Computed values

crystal	theory	remark	thermochemical threshold at 0 K [eV]
electron-attachment-induced fragmentation of vapor-phase GeCl3I into GeCl3⁻ and neutral I	B2GP-PLYP-D3(BJ)//ωB97X-D3(BJ)	not checked against measurements	-1.24